Computed values

At the transition-state theory on HSE06-D3(BJ)//r2SCAN+rVV10 level, the reaction Ru(chd)(CO)2* + H2 → Ru(chd)(CO)(H2)* + CO on amorphous HfO2 with 6.7 OH per nm², carrying the product of Ru(chd)(CO)3 → Ru(chd)(CO)2* + CO (1.19 nm² cell, gas at 10 Pa) (remark: not checked against measurements; one patch of a glass that a learned potential made; with estimated vibrations) shows a log10(net TOF / s⁻¹) at 150 °C, without competing reactions of -13.9, a log10(net TOF / s⁻¹) at 250 °C, without competing reactions of -10.6, a log10(net TOF / s⁻¹) at 350 °C, without competing reactions of -8.4 and a log10(net TOF / s⁻¹) at 450 °C, without competing reactions of -6.8.

At the transition-state theory on rev-vdW-DF2//r2SCAN+rVV10 level, the reaction Al(iBu)3 → C12H26Al* + H* (by C-H scission; Al(iBu)3 = triisobutylaluminium) at a full inhibitor layer of butanethiol (bound by BuSH → C4H9S* + ½ H2; 5.7 per nm²), less one molecule per cell, on bare Ru(0001) surface (1.57 nm² slab cell, gas phase at 10 Pa) (remark: not checked against measurements; an unconfirmed saddle; assumes that the H is carried off; with estimated vibrations) shows a log10(net TOF / s⁻¹) at 150 °C, without competing reactions of -4.0, a log10(net TOF / s⁻¹) at 250 °C, without competing reactions of -3.7 and a log10(net TOF / s⁻¹) at 350 °C, without competing reactions of -3.5.

At the transition-state theory on HSE06-D3(BJ)//r2SCAN+rVV10 level, the reaction O-H* + Si(NCO)4 → O-Si(NCO)3* + HNCO at a full inhibitor layer of (dimethylamino)trimethylsilane (bound by SiMe3(NMe2) + H* → SiC3H9* + C2H7N; 2.8 per nm²) on amorphous SiO<sub>2</sub> surface bearing 4.1 OH groups per nm² (1.45 nm² slab cell, gas phase at 10 Pa) (remark: not checked against measurements; one patch of a glass that a learned potential made; the slab has a lower form; with estimated vibrations) shows a log10(net TOF / s⁻¹) at 150 °C, without competing reactions of -27.8, a log10(net TOF / s⁻¹) at 250 °C, without competing reactions of -23.2 and a log10(net TOF / s⁻¹) at 350 °C, without competing reactions of -20.0.

At the transition-state theory on r2SCAN+rVV10 level, the reaction Mn(iPr-amd)2 → Mn(iPr-amd)* + iPr-amd* (Mn(iPr-amd)2 = bis(N,N'-diisopropylacetamidinato)manganese) at a full inhibitor layer of aniline (bound by aniline → C6H6N* + ½ H2; 4.5 per nm²), less one molecule per cell, on bare TiN(100) (1.78 nm² cell, gas at 10 Pa) (remark: not checked against measurements; a surface atom is drawn up, over an unknown barrier; from a constrained structure, not a true saddle; the final products' energy is unknown; the top may be a constrained point on the way into the layer; with estimated vibrations) shows a log10(net TOF / s⁻¹) at 150 °C, without competing reactions of -49.1, a log10(net TOF / s⁻¹) at 250 °C, without competing reactions of -40.6 and a log10(net TOF / s⁻¹) at 350 °C, without competing reactions of -34.9.

According to transition-state theory on r2SCAN+rVV10, the reaction Al(iBu)3 → Al(iBu)2* + iBu* (Al(iBu)3 = triisobutylaluminium) at a full inhibitor layer of aniline (bound by aniline → C6H6N* + ½ H2; 2.7 per nm²), less one molecule per cell, on bare W(110) surface (1.48 nm² slab cell, gas phase at 10 Pa) (remark: not checked against measurements; from a constrained structure, not a true saddle; the product can fall back, so it assumes a further step that takes 1 s; with estimated vibrations) has a log10(net TOF / s⁻¹) at 150 °C, without competing reactions of 1.9, a log10(net TOF / s⁻¹) at 250 °C, without competing reactions of 1.3 and a log10(net TOF / s⁻¹) at 350 °C, without competing reactions of 0.0.

At the transition-state theory on optB88-vdW//r2SCAN+rVV10 level, the reaction [C6H5FN]* + HfCl4 → Cl* + [C6H5FN]HfCl3 at a full inhibitor layer of FC6H4NH2 (bound by FC6H4NH2 → C6H5NF* + ½ H2; 5.4 per nm²) on bare Cu(111) surface (1.48 nm² slab cell, gas phase at 10 Pa) (remark: not checked against measurements; a surface atom is drawn up, over an unknown barrier; no saddle was found; the products lie above the transition state; with estimated vibrations) shows a log10(net TOF / s⁻¹) at 150 °C, without competing reactions of -15.8, a log10(net TOF / s⁻¹) at 250 °C, without competing reactions of -11.7 and a log10(net TOF / s⁻¹) at 350 °C, without competing reactions of -9.0.